- ScPd5As (P4/mmm): SevenNet-l3i5 (machine-learned potential) enthalpy of formation -0.71 eV atom⁻¹
- CsRb4Cl5 (Immm): HSE12s B_0 15 GPa
- TiNb2 intermetallic (Fd-3m, cubic): PBEsol (remark: doubtful) electron-phonon coupling strength λ 1.375, mean free path l_e of conduction electrons at 300 K 0.946 nm
- fluorite-type Sn2Pt, +2% biaxial strain in the (111) plane: r2SCAN mean density of states in a window of roughly ±0.2 eV centred on E_F 0.333 states/eV per atom, mean magnitude of the group velocity on the Fermi surface 8.990 10⁵ m/s, strain-induced change in total energy 7.685 meV atom⁻¹, mean in-plane stress (negative in compression) 2.717 GPa
- MoIr3 intermetallic (Pm-3m, cubic): HSE06 mean density of states in a window of roughly ±0.2 eV centred on E_F 0.649 states/eV per atom, mean magnitude of the group velocity on the Fermi surface 5.283 10⁵ m/s
- TiMo3 intermetallic (P4/mmm, tetragonal): PBEsol stiffness matrix element C13 147.9 GPa, stiffness matrix element C33 369.4 GPa, stiffness matrix element C44 76.58 GPa, Poisson's ratio (Hill) 0.320, longitudinal wave speed c_L in a polycrystal 6.253 km/s, speed of sound (shear waves, polycrystal) 3.215 km/s
- Si3C (R3m, rhombohedral), at 10 GPa: PBEsol mean density of states in a window of roughly ±0.2 eV centred on E_F 0.238 states/eV per atom, mean magnitude of the group velocity on the Fermi surface 9.295 10⁵ m/s, intraband plasma frequency ω_p (isotropic average) 6.699 eV, in-plane Drude plasma frequency 6.912 eV, free-carrier plasma energy in the c direction 6.250 eV, mean ρ_0 × λ over crystal directions 10.99 10⁻¹⁶ Ω m²
- LiAuTe (F-43m): HSEsol volume per atom 21.5 Å3/atom
- Mn2GeTe4 (I-42m, tetragonal): SevenNet-l3i5 (machine-learned potential) (remark: doubtful: it relaxed to a cell whose proportions differ from the given one's by over 8%) B_0 20 GPa
- indium aluminum antimonide (InAl2Sb3) (Imm2, orthorhombic): PBEsol (remark: without LO-TO splitting) highest optical phonon frequency at Γ 306 cm⁻¹
- YHSeS (Pm, monoclinic): rVV10 B_0 29 GPa
- scandium niobium nitride (Sc3NbN4) (Cmmm, orthorhombic): WC mean density of states in a window of roughly ±0.2 eV centred on E_F 0.247 states/eV per atom